Computed values

Compound  Space group  Functional  Calculated band gap E$_g$ [eV]
Ba6Sr2Cu7CoO24  Pmm2  HSE  0.00
monoclinic TiCdSiO$_5$  C2/c  HSE  4.19
Cs2MnSe2  Ibam  HSE  3.20
orthorhombic CdAg$_2$Br$_5$  Cmcm  HSE  0.00
Li2SrUCl8  Cmmm  HSE  3.29
C17H8F3N5  P-1  HSE  1.53
hexagonal Al$_{14}$Fe$_3$Y$_2$  P6$_3$/mmc  r²SCAN  0.00
rhombohedral NpNa$_2$I$_6$  R$\bar{3}$  r2SCAN+rVV10  1.43
spinel CoFe2O4  Fd-3m  HSE  1.70
Ag5InSn  P4/mmm  r²SCAN  0.00
CsTlSiSe2S  C2/m  HSE  3.07
monoclinic ThNa$_2$K$_2$Se$_4$  C2/m  HSE  3.00
orthorhombic TaFrB$_2$O$_6$  Pmn2$_1$  HSE  4.96
triclinic Na$_2$CoSe$_2$O$_8$  P$\bar{1}$  HSE  4.48
CaLaPd5P2  P4/mmm  r²SCAN  0.00
rhombohedral Ru$_4$MoSc$_3$  R$\bar{3}$m  r²SCAN  0.00